First-principles data

* PdNi$_2$Cu$_2$In (P3m1): SevenNet-l3i5 (machine-learned potential) lowest Γ-point phonon frequency excluding acoustic modes (imaginary reported as negative) 75.89 1/cm
* Sc$_7$V$_2$Te$_2$ (Imm2): DFT (r2SCAN) (remark: doubtful: it includes the strain energy of another functional's geometry) heat of formation -0.40 eV per atom
* K3Cl2Br (P-3m1): GW (G₀W₀@PBE) computed min. direct gap 7.398 eV
* MgCdSTe (R3m): DFT (LDA) computed bandgap 0.18 eV
* Zr$_2$ZnC (P6$_3$/mmc): PET-MAD-S 1.6 (machine-learned potential) bulk elastic modulus 112 GPa
* Sr$_2$CdZnO$_2$S$_2$ (P3m1): MACE-MPA-0 (machine-learned potential) second-order elastic constant C$_{44}$ 24.77 GPa, Poisson's ratio (Hill) 0.301, speed of sound (longitudinal, polycrystalline) 4.514 km/s, v$_t$ (polycrystal) 2.409 km/s, Debye temperature (elastic) 291.4 K
* TiPt2Al (P4/mmm): PET-OMat-S (machine-learned potential) bulk elastic modulus 178 GPa
* Ba$_2$LaTaO$_6$ (P2$_1$/c), sheared by +4.5% between the [001] and [010] axes: DFT (PBEsol) (remark: doubtful) direction-averaged hole mass m$_h$ (harmonic mean) 1.931 m_0
* MnFe2Al4 (R-3m), at 5 GPa: DFT (LDA) (remark: doubtful) net spin moment 0.00 Bohr magnetons per atom
* Be4CdSnS6 (P2/m): DFT (PBEsol) bulk elastic modulus 89 GPa
* Nb$_2$V$_2$Si$_3$ (C2/m): MACE-MPA-0 (machine-learned potential) volume per atom 14.4 A^3/atom
* CsCrSO$_6$ (P312), spin spiral, turn angle 120°: hybrid DFT (HSE06) net spin moment 0.00 Bohr magnetons per atom
* NbMoSi$_2$C$_4$ (P3m1): DFT (r2SCAN) bulk elastic modulus 210 GPa
* InGaAs$_2$ (Pmm2): hybrid DFT (HSE06) (remark: doubtful: it includes the strain energy of another functional's geometry) heat of formation 0.05 eV per atom
* Hf2S3Te (P3m1): DFT (LDA) volume per atom 22.8 A^3/atom
* NiAgAl$_2$ (Imm2): DFT (PBEsol) near-Fermi-level density of states (DOS, window half-width ≈ 0.2 eV) 0.393 states/eV per atom, mean magnitude of the group velocity on the Fermi surface 6.842 10⁵ m/s